Calculated properties

With transition-state theory on rev-vdW-DF2//r²SCAN+rVV10, we obtain for the reaction O-H* + Cu(hfac)2 → O-Cu(hfac)* + Hhfac (Cu(hfac)2 = bis(hexafluoroacetylacetonato)copper) at a full inhibitor layer of (dimethylamino)trimethylsilane (bound by SiMe3(NMe2) + H* → SiC3H9* + C2H7N; 0.7 per nm²) on SiOCH model surface of methylated a-SiO2 (2.8 Si-CH3/nm², 1.4 OH/nm²) (1.45 nm² surface unit cell, gas-phase pressure of 10 Pa) (remark: not checked against measurements; crowded by its periodic images; no saddle was found; one patch of a glass that a learned potential made; the products lie above the transition state; the slab may have a lower form; with estimated vibrations) a log10 of the site-normalized net reaction rate in s⁻¹ at 150 °C, with competing channels neglected of -10.0, a log10 of the site-normalized net reaction rate in s⁻¹ at 250 °C, with competing channels neglected of -7.5 and a log10 of the site-normalized net reaction rate in s⁻¹ at 350 °C, with competing channels neglected of -5.9.